Computed values

1. MnGa2 (space group P4/mmm): RPA@PBEsol (remark: doubtful: it includes the strain energy of another functional's geometry) energy of formation -0.20 eV per atom
2. LaCu2AsP (space group I4mm): SevenNet-0 (machine-learned potential) (remark: doubtful: it relaxed to a cell whose proportions differ from the given one's by over 8%; without LO-TO splitting) top optical phonon 254 cm⁻¹
3. SiGe4C (space group P3m1): PBEsol elastic constant C33 206.1 GPa, elastic constant C44 52.74 GPa, Poisson's ratio (Hill average) 0.242, Vickers hardness (empirical estimate) 8.237 GPa, longitudinal speed of sound in a polycrystal 5.716 km/s, transverse speed of sound in a polycrystal 3.334 km/s
4. ordered Sn0.5Si0.125Ge0.375 (space group Pmm2), shear strain of +6.75% between the [001] and [100] directions: rev-vdW-DF2 density of states within about 0.2 eV of the Fermi level 0.147 states/eV per atom, energy relative to the unstrained cell 13.02 meV/atom, shear stress 2.007 GPa
5. KAuCl2 (space group C2/m): HSE06 computed band gap 5.03 eV
6. Ag2SrCdCl6 (space group R3): MACE-MPA-0 (machine-learned potential) lowest optical phonon at the zone centre (negative if imaginary) 34.86 cm⁻¹
7. RbLi2CuSe2 (space group I4mm): PBEsol+D3 energy of formation -0.92 eV per atom
8. LaYPd2 (space group Amm2): r2SCAN computed band gap 0.00 eV
9. Al4AsS3 (space group I4/mmm), under uniaxial strain of +3.6% in the [001] direction, other dimensions fixed: PBEsol (remark: without LO-TO splitting) top optical phonon 294 cm⁻¹
10. V5Mo2 (space group I4/mmm), at 10 GPa: PET-OMAD-S (machine-learned potential) lowest optical phonon at the zone centre (negative if imaginary) 57.51 cm⁻¹
11. TiIrAgAl6 (space group P4mm): PBEsol (remark: without LO-TO splitting) top optical phonon 377 cm⁻¹
12. ZrTiZn2Si4 (space group P4mm), on the lattice of ZrTiCu2Si4: PBEsol resistivity from phonons at 300 K (in the basal plane) 32.12 μΩ cm, resistivity from phonons at 300 K (along c) 74.27 μΩ cm, electron-phonon coupling constant λ 0.314, electrons' mean free path at 300 K 6.834 nm
13. ordered ZnSn0.5Ge0.5N2 (space group I-4): r2SCAN (remark: doubtful) mean electronic relative permittivity 6.436, long-wavelength refractive index (mean over directions) 2.537
14. MgZr2Rh (space group P4mm): LAK density of states within about 0.2 eV of the Fermi level 0.478 states/eV per atom, mean Fermi velocity 4.040 10⁵ m/s
15. Ti2Ni3 (space group C2/m): SOGGA density of states within about 0.2 eV of the Fermi level 0.937 states/eV per atom
16. NaKTe (space group F-43m): PBEsol lowest optical phonon at the zone centre (negative if imaginary) 109.9 cm⁻¹, mean electronic relative permittivity 3.978, long-wavelength refractive index (mean over directions) 1.994, birefringence (extraordinary less ordinary index) 0.000